DFT results

reaction Rh(CH2CHCHCH2)(Cp)* → Rh(Cp)* + CH2CHCHCH2* on Rh(211) precovered with 7.9 NH per nm², supercell area of 1.78 nm²; harmonic transition-state theory on RPBE//rev-vdW-DF2 (remark: may be too fast, as any rise to the separated fragments isn't counted; the reactant is unbound in this method, so this means little); log10(k_1/s⁻¹), forward step, T = 200 °C -9.1; log10(k_1/s⁻¹), forward step, T = 300 °C -5.4; log10(k_1/s⁻¹), forward step, T = 400 °C -2.9
surface reaction IrF3_ads → IrF2_ads + F_ads on single-crystal Ir(100); harmonic transition-state theory on RPBE//rev-vdW-DF2 (remark: further bonds break past the saddle); log10(k_1/s⁻¹), forward step, T = 200 °C 10.0; log10(k_1/s⁻¹), forward step, T = 300 °C 10.6; log10(k_1/s⁻¹), forward step, T = 400 °C 11.1; log10 of the reverse reaction rate per site in s⁻¹ at unit coverages and 300 °C 4.3
fragmentation of adsorbed Al(CH2CHCH2)(C2H5)2 into Al(C2H5)2 and CH2CHCH2 adspecies on Al-terminated NiAl(100); harmonic transition-state theory on RPBE//rev-vdW-DF2; log10(k_1/s⁻¹), forward step, T = 200 °C 12.6; log10(k_1/s⁻¹), forward step, T = 300 °C 12.7; log10(k_1/s⁻¹), forward step, T = 400 °C 12.7; log10 of the reverse reaction rate per site in s⁻¹ at unit coverages and 300 °C 3.7; log10 of the reactive sticking coefficient at 300 °C 0.0
the reaction Ti(N(CH3)2)2Cl2* → Ti(N(CH3)2)2Cl* + Cl* on Si-terminated C54-TiSi2(111) precovered with 3.7 N(CH3)2 per nm², 1.36 nm² cell; harmonic transition-state theory on r2SCAN+rVV10//rev-vdW-DF2 (remark: the same calculation in rev-vdW-DF2 missed its lab check on clean surfaces' barriers; the saddle has no imaginary mode on a rigid slab; the surface itself rearranges; the layer rearranges into a higher form than its reference, and a lower one may exist; may be too fast, as any rise to the separated fragments isn't counted); log10(k_1/s⁻¹), forward step, T = 200 °C -9.5; log10(k_1/s⁻¹), forward step, T = 300 °C -6.0; log10(k_1/s⁻¹), forward step, T = 400 °C -3.6; decadic logarithm of the reactive sticking coefficient at 300 °C in the absence of blocking by the layer -19.3
reaction Mo(CH2CHCH2)Cp(CO)* → Mo(CH2CHCH2)(CO)* + (Cp)* on Mo(321); harmonic transition-state theory on rev-vdW-DF2 (remark: this method missed its lab check on barriers; an adsorbate's ring lies on the surface, and has nearly left its metal; the saddle is mainly another motion than the bond's breaking); log10(k_1/s⁻¹), forward step, T = 200 °C 10.7; log10(k_1/s⁻¹), forward step, T = 300 °C 11.0; log10(k_1/s⁻¹), forward step, T = 400 °C 11.3
Langmuir–Hinshelwood step Zn(C2H5)* + PtF6* → Zn(C2H5)F* + PtF5* on Pt(111); harmonic transition-state theory on RPBE//rev-vdW-DF2 (remark: the path may rise further; a lower minimum lies just before the saddle; only an estimate, as no saddle converged; further bonds break past the saddle); log10 of the forward rate coefficient in s⁻¹ per surface site at 200 °C, for unit coverages of the reactants 6.2; log10 of the forward rate coefficient in s⁻¹ per surface site at 300 °C, for unit coverages of the reactants 7.0; log10 of the forward rate coefficient in s⁻¹ per surface site at 400 °C, for unit coverages of the reactants 7.6
bond scission step Si(CH3)2(OC(CF3)(CHC(CF3)(O)))(ad) → Si(CH3)(OC(CF3)(CHC(CF3)(O)))(ad) + CH3(ad) at the (111) face of Cu; harmonic transition-state theory on rev-vdW-DF2 (remark: this method missed its lab check on barriers); log10(k_1/s⁻¹), forward step, T = 200 °C 2.1; log10(k_1/s⁻¹), forward step, T = 300 °C 4.0; log10(k_1/s⁻¹), forward step, T = 400 °C 5.3; log10 of the reverse reaction rate per site in s⁻¹ at unit coverages and 300 °C 9.8
adsorbed CCCC(CF)O → adsorbed CCCC(C)O + adsorbed F on θ-CuAl2(101) with Al/Cu termination; harmonic transition-state theory on RPBE//rev-vdW-DF2 (remark: the surface itself rearranges; the barrier may be far too high, as the top wasn't joined to the reactant; no saddle, as the path falls straight to the products); log10(k_1/s⁻¹), forward step, T = 200 °C 6.3; log10(k_1/s⁻¹), forward step, T = 300 °C 7.5; log10(k_1/s⁻¹), forward step, T = 400 °C 8.4
the reaction (CH3)2NNH2* → CH3N(CH2)NH2* + H* on Ru(0001) precovered with 2.9 PF3 per nm², 1.02 nm² cell; harmonic transition-state theory on optB88-vdW//rev-vdW-DF2 (remark: the same calculation in rev-vdW-DF2 missed its lab check on clean surfaces' barriers; may be too fast, as any rise to the separated fragments isn't counted); log10(k_1/s⁻¹), forward step, T = 200 °C 5.3; log10(k_1/s⁻¹), forward step, T = 300 °C 6.6; log10(k_1/s⁻¹), forward step, T = 400 °C 7.5
reaction SiH3CH3* → CH3* + SiH3* on Ni/Si-terminated NiSi(111) precovered with 1.3 iPr-amd per nm², 1.54 nm² cell, iPr-amd: N,N'-diisopropylacetamidinate; harmonic transition-state theory on rev-vdW-DF2 (remark: this method missed its lab check on clean surfaces' barriers; an adsorbed state may be short-lived; only an estimate, as no saddle converged); log10(k_1/s⁻¹), forward step, T = 200 °C -1.9; log10(k_1/s⁻¹), forward step, T = 300 °C 0.2; log10(k_1/s⁻¹), forward step, T = 400 °C 1.8
Al(N(CH3)2)2Cl* → Al(N(CH3)2)2* + Cl* on the Al/Cu-terminated η2-CuAl(001) surface (axis setting b < c < a); harmonic transition-state theory on optB88-vdW//rev-vdW-DF2 (remark: the same calculation in rev-vdW-DF2 missed its lab check on barriers); log10(k_1/s⁻¹), forward step, T = 200 °C 2.4; log10(k_1/s⁻¹), forward step, T = 300 °C 4.2; log10(k_1/s⁻¹), forward step, T = 400 °C 5.6; log10 of the reverse reaction rate per site in s⁻¹ at unit coverages and 300 °C 5.6; log10 of the reactive sticking coefficient at 300 °C 0.0
formation of cyclo[CH2CH2CH2CHCHCH]* and H* from cyclo[CH2CH2CH2CH2CHCH]* on the RuAl(110) facet with Al/Ru termination; harmonic transition-state theory on RPBE//rev-vdW-DF2; log10(k_1/s⁻¹), forward step, T = 200 °C 10.6; log10(k_1/s⁻¹), forward step, T = 300 °C 10.9; log10(k_1/s⁻¹), forward step, T = 400 °C 11.2; log10 of the reverse reaction rate per site in s⁻¹ at unit coverages and 300 °C 8.3; log10 of the reactive sticking coefficient at 300 °C -5.9
HfF4* + H* → HfF3* + HF* on the Si-terminated HfSi(210) surface (b < c < a); harmonic transition-state theory on RPBE//rev-vdW-DF2; log10 of the forward rate coefficient in s⁻¹ per surface site at 200 °C, for unit coverages of the reactants -4.4; log10 of the forward rate coefficient in s⁻¹ per surface site at 300 °C, for unit coverages of the reactants -1.0; log10 of the forward rate coefficient in s⁻¹ per surface site at 400 °C, for unit coverages of the reactants 1.3; log10 of the reverse reaction rate per site in s⁻¹ at unit coverages and 300 °C 10.9
reaction Hf(HCl)(NH2)CpCl* → Hf(NH2)CpCl* + HCl* on Hf/N-terminated HfN(100); harmonic transition-state theory on rev-vdW-DF2 (remark: this method missed its lab check on barriers; a reactant or product has no intact minimum); log10(k_1/s⁻¹), forward step, T = 200 °C 11.3; log10(k_1/s⁻¹), forward step, T = 300 °C 11.4; log10(k_1/s⁻¹), forward step, T = 400 °C 11.6
MoCl5* + H* → MoCl4* + HCl* on Mo3Si(110) (Si termination, precovered with 14.8 H per nm²), supercell area of 1.35 nm²; harmonic transition-state theory on r2SCAN+rVV10//rev-vdW-DF2 (remark: the same calculation in rev-vdW-DF2 missed its lab check on clean surfaces' barriers; the layer rearranges into a higher form than its reference, and a lower one may exist; only an estimate, as no saddle converged; may be too fast, as any rise to the separated fragments isn't counted); log10 of the forward rate coefficient in s⁻¹ per surface site at 200 °C, for unit coverages of the reactants -1.6; log10 of the forward rate coefficient in s⁻¹ per surface site at 300 °C, for unit coverages of the reactants 1.2; log10 of the forward rate coefficient in s⁻¹ per surface site at 400 °C, for unit coverages of the reactants 3.1
decomposition of adsorbed SiHCl3 to adsorbed SiCl3 and adsorbed H on silicon-terminated tetragonal MoSi2(112) with 16.9 extra silicon atoms preadsorbed per square nanometer, supercell area of 1.24 nm²; harmonic transition-state theory on RPBE//rev-vdW-DF2 (remark: the surface itself rearranges; the layer rearranges into a lower form than its reference; the layer has a lower arrangement that the search missed; counts from the reactant's rearranged layer; may be too fast, as any rise to the separated fragments isn't counted; the reactant is unbound in this method, so this means little); log10(k_1/s⁻¹), forward step, T = 200 °C 7.2; log10(k_1/s⁻¹), forward step, T = 300 °C 8.1; log10(k_1/s⁻¹), forward step, T = 400 °C 8.8